Computed values

Crystal, Case, Theory, Remark, Result
"silicon dangling bond bonded to three N with Sb substituted for the silicon atom, near the interface of Si3N4 on the polar faces of Al0.25Ga0.75N", "Si3N4/Al0.25Ga0.75N interface #2 (N-polar, (000-1)), 5.1 Å on the amorphous Si3N4 side", TASK, one site in one model; its depth differs with its charge; the same calculation in HSE06 missed its lab check, thermodynamic charge-state transition energy (0/-1) from the valence band top of Al0.25Ga0.75N 2.57 eV
NH2-treated Ga dangling bond (N3 back-bonded) near the SiO2/Al0.25Ga0.75N interface on the polar faces, "interface 1: metal-face Al0.25Ga0.75N(0001)/SiO2, 0.6 Å into Al0.25Ga0.75N", HISS, one site in one model; a metastable level in HSE06; a lower structure may be missing; the passivant also bonds to other atoms; its depth differs with its charge; the same calculation in HSE06 missed its lab check, thermodynamic charge-state transition energy (+2/+1) from the valence band top of Al0.25Ga0.75N 1.26 eV; thermodynamic charge-state transition energy (+1/0) from the valence band top of Al0.25Ga0.75N 0.73 eV
O interstitial defect near the Al2O3–Al0.25Ga0.75N(0001) interface, "0.5 Å into the Al0.25Ga0.75N from interface 1, the Ga face, (0001), of Al0.25Ga0.75N against Al2O3, bonded to 1 Al + 3 Ga at charge +2, bonded to 1 Al + 2 Ga at charge -2", r2SCAN, one site in one model; includes a wider rearrangement of the stack; the defect moves or rebonds away from this site; its depth differs with its charge; the same calculation in HSE06 missed its lab check, thermodynamic charge-state transition energy (0/-2) from the valence band top of Al0.25Ga0.75N 2.44 eV